Simulation summary

Task: estimate the LAK result for InGa$_{2}$Sb$_{2}$P in Cmc2$_{1}$ (remark: doubtful: it includes the strain energy of another functional's geometry).
Answer: ΔE$_{mix}$ vs. Cmc21 InGa$_{2}$P$_{3}$ and Cmc21 InGa$_{2}$Sb$_{3}$ 56.84 meV/atom